Calculated properties

* SiGe in Iba2: TPSS (remark: doubtful: it includes the strain energy of another functional's geometry) mixing energy relative to Si and Ge in the Ia-3 structure 34.67 meV/atom